First-principles data

[DD-RSH-CAM] beta-silicon nitride (P63/m), Al at an interstitial site (Al_i) (remark: a lower state may be missing; a further charge may be stable; the carriers may be the host's own; a charge may not be stable; this method missed its lab check): lowest thermodynamically stable charge state = -5 e
[r2SCAN-D4/SMD//B3LYP-D4] the aqueous cleavage of the Si-N bond of Si(OH)3-N(SiH3)2 (a cluster model of silicon nitride) by HO2⁻ (keeping its O-O bond), 3 further explicit waters, etchant at 1 mol/L, associative path (remark: this method missed its lab check; ωB97M-V's Si-N barriers are far below those from measured etch rates): Gibbs free energy of activation ΔG‡ at 25 °C for the greatest climb from the reactants or any previously reached minimum = 68.0 kJ mol⁻¹, log10 k (Eyring, per bond, k in s⁻¹, 25 °C, 1 M etchant) = 0.9
[transition-state theory on r2SCAN+rVV10] amorphous Al2O3 with 7.2 OH/nm², reaction Ru(tmm)(CO)3 → Ru(tmm)(CO)2* + CO (Ru(tmm)(CO)3 = tricarbonyl(trimethylenemethane)ruthenium) at a full inhibitor layer of aniline (bound by aniline + OH* → C6H6N* + H2O; 4.5 per nm²), 1.11 nm² cell, gas at 10 Pa (remark: not checked against measurements; a surface atom is drawn up, over an unknown barrier; from a constrained structure, not a true saddle; one patch of a glass that a learned potential made; the final products' energy is unknown; the slab has a lower form; with estimated vibrations): log₁₀ of the net reaction rate per surface site (s⁻¹) at 150 °C, side reactions ignored = -73.6, log₁₀ of the net reaction rate per surface site (s⁻¹) at 250 °C, side reactions ignored = -59.6, log₁₀ of the net reaction rate per surface site (s⁻¹) at 350 °C, side reactions ignored = -50.1
[r2SCAN] tetragonal BTO (P4mm), substitutional Cr impurity at the Ba site (CrBa) (remark: the perfect host is probably unstable at 0 K): number of singly occupied orbitals in the +4 charge state = 0.0, number of singly occupied orbitals in the +3 charge state = 1, number of singly occupied orbitals in the +1 charge state = 3, number of singly occupied orbitals in the 0 charge state = 4, on-site magnetic moment of Cr in the +3 charge state, integrated over the PAW sphere = 1.06 μB, on-site magnetic moment of Cr in the +1 charge state, integrated over the PAW sphere = 2.60 μB
[B3LYP-D4/C-PCM] second intermediate in the aqueous cleavage of the Si-N bond of Si(SiH3)(NH2)2-NHSiH3 (a cluster model of silicon-rich nitride) by acid hydrolysis with H3O⁺, 3 further explicit waters, etchant at 1 mol/L, associative path; at this point: adduct: Si–N_LG distance (LG: leaving group) = 1.780 Å, d(Si–O) of the new bond = 1.759 Å, entering group–reaction centre–leaving group bond angle = 89 degrees
[r2SCAN] ZnS (F-43m), Lomer edge dislocation, Burgers vector 1/2⟨110⟩, line along ⟨110⟩, glide plane (001), lowest core structure found, dipole array with cores 19 Å apart (remark: the same calculation in HSE06 missed its lab check; the crystal between the cell's cores is strongly sheared): highest occupied level relative to the bulk VBM, over both cores (bulk band gap 2.71 eV) = 1.12 eV, energy of the lowest empty state with respect to the top of the bulk valence band, taken over both cores, at a bulk energy gap of 2.71 eV = 2.13 eV
[r2SCAN] α-beryllium oxide, substitutional Zr impurity at the Be site (ZrBe) (remark: may be far off, from a poor partition): QTAIM charge of the Zr atom with the defect in the +2 charge state = 2.57 e, QTAIM charge of the Zr atom with the defect in the +1 charge state = 2.07 e, QTAIM charge of the Zr atom with the defect in the 0 charge state = 1.55 e, QTAIM charge of the Zr atom with the defect in the -1 charge state = 0.93 e, QTAIM charge of the Zr atom with the defect in the -2 charge state = 0.65 e, QTAIM charge of the Zr atom with the defect in the -4 charge state = 1.43 e
[r2SCAN ΔSCF] a-InGaZnO4 cooled at a rate of 270 × 10¹² K/s, In atom (neighbours O at 2.05, 2.07, 2.17, 2.24 and 2.26 Å; nearest metal Ga at 3.11 Å; 2.27 Å from the defect) at an O vacancy (charge +2; the missing O was bonded to 3 In; nearest metals In at 2.3 Å, In at 2.5 Å, In at 2.7 Å, In at 3.2 Å and Ga at 3.5 Å) (remark: not checked against measurements; a learned potential made the glass; without the cell's charged background, about 0.2 eV higher per unit of positive charge): In 3d XPS binding energy shift vs. the mean over In atoms in the defect-free film = 0.02 eV
[B2GP-PLYP-D3(BJ)//ωB97X-D3(BJ)] gas-phase HfI4 fragmenting into HfI3 and atomic iodine (remark: not checked against measurements): energy required to break the bond at T = 0 K = 3.90 eV
[RPBE-D3//r2SCAN+rVV10] acetic acid adsorbed on hydroxylated wurtzite ZnO(0001), with 5.6 bridging OH per nm², coverage 0.92 per nm², reacted: split into C2H3O2 (on Zn) and H (on O), 1 O-H bond opened (remark: not checked against measurements; the slab has an unscreened polarization field; other products may be lower): E_ads for reactive adsorption from the gas phase (negative if exothermic) = -2.04 eV
[PBEsol (partly with r2SCAN force constants) + T-matrix and Boltzmann transport] m-hafnia, H at an interstitial site (H_i), charge -1, no free-carrier scattering, 1e20 defects/cm³, averaged over directions (remark: the same calculation in r2SCAN missed its lab check on dopants that give free carriers; the defect's scattering is probably a little low; the host's anharmonic force constants fit less well than usual): κ_ph at T = 200 K = 17.6 W m⁻¹ K⁻¹, κ_ph at T = 400 K = 8.64 W m⁻¹ K⁻¹, κ_ph at T = 600 K = 5.94 W m⁻¹ K⁻¹
[LDA] GaN in the NaCl (B1) structure containing 16.7% indium on the metal sites, stress-free, one quasi-random Ga40In8N48 cell (remark: the same calculation in r2SCAN+rVV10 missed its lab check): energy relative to the wurtzite-type (B4) structure = 818.9 meV per formula unit
[transition-state theory on optB88-vdW//r2SCAN+rVV10] amorphous TiO2 with 4.1 OH/nm², reaction [C4H9S]* + Ru(EtCp)2 → EtCp* + [C4H9S]Ru(EtCp) (Ru(EtCp)2 = bis(ethylcyclopentadienyl)ruthenium) at a full inhibitor layer of butanethiol (bound by BuSH + OH* → C4H9S* + H2O; 2.7 per nm²), 1.46 nm² cell, gas at 10 Pa (remark: not checked against measurements; from a constrained structure, not a true saddle; one patch of a glass that a learned potential made; the constraint may raise the top; the products lie above the transition state; the separated products may be too high; with estimated vibrations): log₁₀ of the net reaction rate per surface site (s⁻¹) at 150 °C, side reactions ignored = -14.8, log₁₀ of the net reaction rate per surface site (s⁻¹) at 250 °C, side reactions ignored = -11.2, log₁₀ of the net reaction rate per surface site (s⁻¹) at 350 °C, side reactions ignored = -8.9
[r2SCAN + a Boltzmann size-effect model] Li2IrIn (F-43m), averaged over orientations, single crystal with fully diffuse surfaces (remark: not checked against measurements; its bulk resistivity comes from a calculation that missed its lab check): square-wire resistivity at 295 K and 5 nm linewidth = 29.9 micro-ohm cm, square-wire resistivity at 295 K and 10 nm linewidth = 18.7 micro-ohm cm, square-wire resistivity at 295 K and 20 nm linewidth = 13.0 micro-ohm cm, square-wire resistivity at 295 K and 50 nm linewidth = 9.63 micro-ohm cm
[r2SCAN-D4//ωB97X-D3(BJ)] gas-phase dissociative ionization e⁻ + IrCp(py) → Ir(py)⁺ + Cp + 2 e⁻, py: pyridine (remark: not checked against measurements): minimum energy thermochemically required for the reaction at 0 K = 11.57 eV
[rev-vdW-DF2//r2SCAN+rVV10] OH-terminated α-cristobalite SiO2(101) (4.9 single Si-OH per nm²) after uptake of 2.5 HF per nm², removal of one surface atom as H2O(g), 1.63 nm² cell (remark: not checked against measurements; an upper bound): energy cost of removal at the easiest site found, with any ligands abstracted from the surface = 0.78 eV
[r2SCAN + T-matrix and Boltzmann transport] 4H-SiC (P63mc), Pt on Si's site, 4H polytype, hexagonal (h) Si site, charge +2, no free-carrier scattering, 1e20 defects/cm³ (remark: this method missed its lab check on dopants that give free carriers; the defect's scattering is probably a little low): average phonon-defect scattering rate at 2 THz due to force-constant changes only = 0.093 ns⁻¹, average phonon-defect scattering rate at 3 THz due to force-constant changes only = 0.49 ns⁻¹, average phonon-defect scattering rate at 4 THz due to force-constant changes only = 1.7 ns⁻¹, average phonon-defect scattering rate at 6 THz due to force-constant changes only = 15 ns⁻¹, average phonon-defect scattering rate at 8 THz due to force-constant changes only = 120 ns⁻¹, average phonon-defect scattering rate at 12 THz due to force-constant changes only = 69 ns⁻¹
[r2SCAN+rVV10] Si dangling bond back-bonded to two N and one O near the Si2N2O/Si(001) interface, 3.4 Å into the amorphous Si2N2O from interface 2, total charge 0, reaction: Si• + H2O → Si-OH + H (remark: one path at one site in one model; the bonds that change differ from those named; the released atom ends up bonded, not free; not checked against measurements): E_TS − E_FS = 1.77 eV
[RPBE on r2SCAN+rVV10 geometries] one Li atom on free-standing pristine monolayer 1H-MoS2, at 4% biaxial tension (remark: the same calculation in r2SCAN+rVV10 missed its lab check): E_bind at the most favourable binding site, free-atom reference, positive when bound = 2.01 eV, penetration transition-state energy vs. free atom = 1.53 eV
[rev-vdW-DF2] an adlayer of NH3 on Al/Rh-terminated RhAl(110), 1.01 nm² cell: eΦ at an adsorbate coverage of 4.0 per nm² = 2.71 eV, mean atoms-in-molecules (Bader) net charge per adsorbate at 4.0 per square nanometre = -0.04 e, eΦ at an adsorbate coverage of 4.9 per nm² = 2.59 eV, mean atoms-in-molecules (Bader) net charge per adsorbate at 4.9 per square nanometre = -0.02 e
[HSE06] B-tantala (C2/c), substitutional Re impurity at the Ta site (ReTa): upper limit of the stable charge-state range = 2 e
[r2SCAN+rVV10] clean (01-12) surface of Cr2O3, reaction Cr* + Al(CH3)3(g) → [1 Al in Cr's place]* + Cr(CH3)3(g) at a top Cr atom (originally bonded to 5 O), 1.32 nm² cell (remark: not checked against measurements): reaction energy for the conversion step = 0.41 eV
[HISS] interstitial Cl in amorphous In-Ga-Zn oxide (In:Ga:Zn = 1:1:2), at a site where it rests at charge -1 as a chloride ion, with Cl bonded to Zn at 2.25 Å, Zn at 2.37 Å, Zn at 2.55 Å, Fermi level at the conduction band minimum, against ½Cl2 (remark: a learned potential made the glass; not checked against measurements; one site in one model): formation energy of the defect in the -1 charge state = -1.41 eV
[PBE0-D3(BJ)//ωB97X-D3(BJ)] gas-phase dissociative ionization e⁻ + ZrCpH → ZrH⁺ + Cp + 2 e⁻ (remark: not checked against measurements): minimum energy thermochemically required for the reaction at 0 K = 11.28 eV
[ωB97M-V/SMD//B3LYP-D4] reaction H2O2 + SiH(GeH3)(SiH3)2 → H2O + SiH(SiH3)2(OGeH3) in aqueous solution, undissociated molecules at 1 mol/L in pure water, no explicit solvent (remark: checked against only a few measurements): G(products) − G(reactants) at 25 °C = -403.6 kJ mol⁻¹, electronic reaction energy = -417.6 kJ mol⁻¹
[PBEsol on rescaled r2SCAN geometries] Os (osmium) (P63/mmc), freestanding nanowire (growth direction [2-1-10], diameter 0.81 nm), 10 atoms per repeat (remark: not checked against measurements): formation energy per atom relative to the parent bulk crystal at 0 K = 1.779 eV per atom, surface excess energy based on nominal area at 0 K = 4.13 J/m^2
[r2SCAN] amorphous 2:1:2 indium-gallium-zinc oxide, Ga atom (bonded to 4 O; to 5 O without the defect; 1.97 Å from the defect) at an O vacancy (charge +2; the missing O was bonded to 2 In, 1 Ga and 1 Zn; nearest metals Zn at 1.9 Å, Ga at 2.0 Å, In at 2.4 Å, In at 2.6 Å and Ga at 3.3 Å) (remark: such values missed their lab check; a learned potential made the glass): C_Q(⁷¹Ga) = 19.7 MHz, η (EFG) = 0.30
[rev-vdW-DF2] CH3CH2CH2* → CH3CH2CH* + H* on Si-terminated HfSi(210) (b < c < a): TS C···H distance (bond cleavage) = 1.62 Å, abs(ν_imag) at the TS, rigid slab = 834 cm-1, net Bader charge on the adsorbate in the activated complex = -1.22 e, ZPE correction to E_a,fwd = -0.16 eV
[HISS] wurtzite gallium nitride (P63mc), Sc–vacancy complex (ScGa–VN), net spin 1 μB at charge +2 and 0 μB at charge +1 (remark: such values missed their lab check): relaxation energy in charge state +2, from the equilibrium geometry of charge state +1 = 0.90 eV, dimensionless Huang–Rhys coupling constant S for the defect relaxing in charge state +2 from its charge +1 geometry = 37, energy of the effective phonon mode at charge +2, 1D configuration coordinate for the +2/+1 transition = 21 meV, relaxation energy in charge state +1, from the equilibrium geometry of charge state +2 = 0.97 eV, dimensionless Huang–Rhys coupling constant S for the defect relaxing in charge state +1 from its charge +2 geometry = 36, energy of the effective phonon mode at charge +1, 1D configuration coordinate for the +2/+1 transition = 24 meV
[scalar-relativistic r2SCAN] Cu + Zr system (two neutral atoms in free space), lowest electronic state found, positive if the Zr end is positive: dipole moment function μ(R) at R = 1.2 Å = 5.07 D, dipole moment function μ(R) at R = 1.3 Å = 4.92 D, dipole moment function μ(R) at R = 1.4 Å = 4.83 D, dipole moment function μ(R) at R = 1.5 Å = 4.73 D, dipole moment function μ(R) at R = 1.6 Å = 4.59 D, dipole moment function μ(R) at R = 1.8 Å = 2.17 D
[HSE06] ferroelectric lithium tantalate (R3c), substitutional P impurity at the Li site (PLi), with the pure elements as reservoirs (remark: not checked against measurements): defect formation energy with E_F halfway between the VBM and CBM = 0.61 eV, equilibrium charge state for a mid-gap Fermi level = 4 e, formation energy in the +4 charge state with the Fermi level at the valence band maximum = -10.36 eV, formation energy in the +2 charge state with the Fermi level at the valence band maximum = -3.13 eV
[LDA] Hf-alloyed anatase TiO2 with 1 Hf on the Ti sublattice per 8 formula units, (001) film at 0% biaxial strain, space group P-42m, the ideal anatase cell's axes a ≤ b, single domain at 0 K and fixed strain (remark: the same calculation in r2SCAN+rVV10 missed its lab check): relative permittivity normal to the film between −1 and +1 MV/cm = 24.6, induced out-of-plane polarisation at a field of 1 MV/cm = 2.09 μC/cm², ESD (1 MV/cm, field normal to film) = 1.04 J/cm³